| Compound | Space group | Case | Functional | Remark | Electron affinity [eV] |
|---|---|---|---|---|---|
| Al2SiS | I-42d | (110) surface, 11.7 Å film | SCAN+rVV10 | - | 4.43 |
| Pb2CaBr6 | - | neutral Pb vacancy (V_{Pb}) in a sheet, 27 atoms per supercell | DFT-r2SCAN | - | 6.63 |
| Zn3Be2SSe4(010) | Cm, No. 8 | 7.6 Å thin film | DFT-r2SCAN | - | 3.00 |
| In4NP2As(010) | Cm, No. 8 | 10.1 Å thin film | DFT-r2SCAN | - | 4.47 |
| CaC4O4 | I41/amd | (110) surface, 7.3 Å film | TASK | - | 2.95 |
| PtSe2 | R-3m | sheet, 2 layers | rev-vdW-DF2 | - | 4.76 |
| Ga3PAs2(100) | C2, No. 5 | 11.8 Å thin film | MS0 | - | 4.00 |
| BaPdO3 | C2/m | (110) surface, 9.7 Å film | DFT-r2SCAN | - | 2.25 |
| Mg5CaP4(11-20) | P-3m1, No. 164 | 6.3 Å thin film | DFT (LDA) | - | 3.89 |
| NbSe2Cl2 | P-1, No. 2 | freestanding sheet, 1 layer thick | rev-vdW-DF2 | - | 4.23 |
| AsP | - | freestanding sheet | PBEsol+D3(BJ) | - | 4.11 |
| GaBN2(11-20) | P3m1, No. 156 | 8.6 Å thin film | mTASK | - | 1.64 |
| GdAlO3 perovskite | Pnma | (100) surface, 5.3 Å film | PBEsol+SOC | - | 2.84 |
| ZrSnS4 | - | neutral Zr vacancy in a sheet, 36-atom cell | r2SCAN+D3(BJ)-ATM | doubtful | 5.08 |
| Rb2Se5(010) | C2/m, No. 12 | 21.2 Å thin film | MGGAC | - | 3.15 |
| Cs2GeBr6 | Fm-3m | (110) surface, 15.1 Å film | vdW-DF3-opt1 | - | 5.40 |
| BiScO4(001) | P2/c, No. 13 | 8.0 Å thin film | HISS | - | 5.77 |
| Hg2CdS3(010) | Imm2, No. 44 | 12.4 Å thin film | DFT-r2SCAN | - | 5.00 |
| GeI2 | R-3m, No. 166 | freestanding sheet, 1 layer thick | rVV10 | - | 3.95 |
| CrCa2N3(100) | P-1, No. 2 | 14.1 Å thin film | HISS | - | 1.16 |
| ZnLiKTe2(110) | C2/m, No. 12 | 8.3 Å thin film | DFT-HSE06 | - | 2.24 |
| CuScSrTe3(010) | P21/m, No. 11 | 8.4 Å thin film | DFT (LDA) | - | 3.81 |
| Ag2SiS3 | Cmc21 | (100) surface, 5.7 Å film | HLE17 | - | 4.35 |
| InSbSe3(100) | Pnma, No. 62 | 10.1 Å thin film | HLE17 | - | 6.10 |
| CoScH3(100) | Cmcm, No. 63 | 6.9 Å thin film | DFT-PBEsol | - | 3.26 |
| GaHg2CsTe4(001) | I222, No. 23 | 18.9 Å thin film | DFT-r2SCAN | - | 3.81 |
| Li2PbO3 | C2/c | (010) surface, 4.6 Å film | DFT (LDA) | - | 4.44 |
| MgSnSi2O6 | - | neutral O vacancy (next to 1 Mg and 2 Si) in a sheet, 30-atom cell | SCAN+rVV10 | doubtful | 0.83 |
| CdHgTe2 | P21/c | sheet, 1 layer | rVV10 | - | 4.31 |
| BaH2TeO2F4(100) | Pmn21, No. 31 | 8.2 Å thin film | DFT-HSE06 | - | 1.59 |
| Y2O3 | - | thin (001)-oriented layer, ~13 Å thick, outermost Y replaced by Gd | v2-sregTM | - | 1.74 |
| monoclinic AlNbO4 | C2/m | (110) surface, 7.2 Å film | DFT-r2SCAN | - | 3.27 |